{"compound": "TiCa₂GeO₆", "space_group": "No. 87", "method": "MS2", "heat of formation [eV/atom]": -2.92}
{"compound": "Bi₄Ni₄TiZrMg₂", "space_group": "No. 82", "method": "WC", "remark": "doubtful: it includes the strain energy of another functional's geometry", "heat of formation [eV/atom]": -0.24}
{"compound": "Ti₂Si₂O₇", "space_group": "No. 12", "method": "MACE-MPA-0 (machine-learned potential)", "heat of formation [eV/atom]": -2.92}
{"compound": "Cu2GaMnSe4", "space_group": "I-42m", "method": "MACE-MPA-0 (machine-learned potential)", "heat of formation [eV/atom]": -0.42}